Calculated properties

Crystal & Symmetry & Method & Remark & Energy relative to the composition-weighted average of Li$_{2}$CdSiSe$_{3}$Te and Li$_{2}$CdSiS$_{3}$Te in their Cm forms [meV/atom] \\
\hline
CdLi$_{2}$S$_{2}$SeSiTe & P1, #1 & HSE06 & doubtful: it includes the strain energy of another functional's geometry & -2.258 \\